Calculated properties

According to PET-OMAD-S (machine-learned potential), YMoN3 (Cmcm) has a minimum optical phonon frequency ω$_{min}$ at the Γ point (imaginary modes negative) of 89.15 cm⁻¹, a mean phonon thermal conductivity κ$_{ph}$ at a temperature of 300 K of 13.86 W m⁻¹ K⁻¹ and an average κ$_L$ at 300 K (isotopically pure) of 14.07 W m⁻¹ K⁻¹. According to GGA-PBEsol, Mo1 Nb1 W4 (No. 12) (pressurized to 6 GPa) has a minimum optical phonon frequency ω$_{min}$ at the Γ point (imaginary modes negative) of 154.3 cm⁻¹. According to Stillinger-Weber (force field), Hg1 Te5 Zn4 (No. 119) (pressurized to 2 GPa) has a minimum optical phonon frequency ω$_{min}$ at the Γ point (imaginary modes negative) of 36.99 cm⁻¹. According to DFT-LDA, C1 Ge3 Pb2 (No. 8) (pressurized to 6 GPa) has a minimum optical phonon frequency ω$_{min}$ at the Γ point (imaginary modes negative) of 38.27 cm⁻¹.